tetragonal NiNbGe2 (space group P4/nmm, tetragonal), AFM stacking of FM (110) layers / r2SCAN meta-GGA / calculated E_gap: 0.00 eV
orthorhombic MgHg2Hf3Ti3Ag3 (space group Cmm2, orthorhombic), under uniaxial strain of +1% in the [010] direction / HSE06 hybrid DFT / electronic DOS in a window of about ±0.4 eV centered on the Fermi energy: 0.349 states/eV per atom
trigonal RbMnBiCl6 (space group P312, trigonal) / r2SCAN meta-GGA / E_f: -1.58 eV per atom
orthorhombic ordered Hf2TiSi0.5Ge1.5 (space group Amm2, orthorhombic), under uniaxial strain of +2.4% in the [100] direction, other dimensions fixed / HSE06 hybrid DFT / electronic DOS in a window of about ±0.2 eV centered on the Fermi energy: 0.584 states/eV per atom / ΔE vs. the undeformed cell: 7.549 meV atom⁻¹ / uniaxial stress (tension positive): 5.458 GPa